Computed values

Ti3C2O in #12, neutral point defect V_Ti (site 1 of 2), 36-atom supercell
functional: BEEF-vdW
density of states within about 0.4 eV of the Fermi energy: 0.306 states/eV per atom

Pd4CaGe2 in #136
functional: r²SCAN+rVV10
density of states within about 0.4 eV of the Fermi energy: 0.434 states/eV per atom

Ga4Au2Sc3 in #12, point defect Ge_Ga (next to 1 Au and 2 Ga), site fraction 1/16
functional: HSE06
density of states within about 0.4 eV of the Fermi energy: 0.347 states/eV per atom

MoMnGaN in P-3m1, neutral Mo-on-Mn antisite, 32-atom cell
functional: LDA
density of states within about 0.4 eV of the Fermi energy: 0.640 states/eV per atom
spin polarization ratio near the Fermi energy: -24.16 %
net μ_spin per cell: 13.73 μB
highest spin magnetic moment among all atomic sites: 2.300 μB

In3Al2YTe6 in #12
functional: optB86b-vdW
density of states within about 0.4 eV of the Fermi energy: 0.240 states/eV per atom

YCa6Se8 in #139, point defect Cd_Ca, site fraction 1/12
functional: PBEsol
density of states within about 0.4 eV of the Fermi energy: 0.401 states/eV per atom

Bi2SnCd in #122
functional: LDA
density of states within about 0.4 eV of the Fermi energy: 0.200 states/eV per atom

ScGeSbSe4 in #160, neutral point defect V_Se (next to 3 Sc), 28-atom supercell
functional: r²SCAN
density of states within about 0.4 eV of the Fermi energy: 0.267 states/eV per atom

NiRuCa2Ge2 in #115, neutral point defect Ge_Ru, 24-atom supercell
functional: HSE06
density of states within about 0.4 eV of the Fermi energy: 0.388 states/eV per atom

cubic MoBaO3, point defect Ag_Mo, site fraction 1/8
functional: r²SCAN
density of states within about 0.4 eV of the Fermi energy: 0.417 states/eV per atom

Sr3Al2SnO9 in P-3m1
functional: r²SCAN+D3(BJ)
remark: doubtful: the average over energy may be far from the value at the Fermi level itself, and can even change the other way
density of states within about 0.4 eV of the Fermi energy: 0.574 states/eV per atom

Ga5MoHf2 in #139, neutral point defect Ga_Mo, 32-atom supercell
functional: r²SCAN
density of states within about 0.4 eV of the Fermi energy: 0.381 states/eV per atom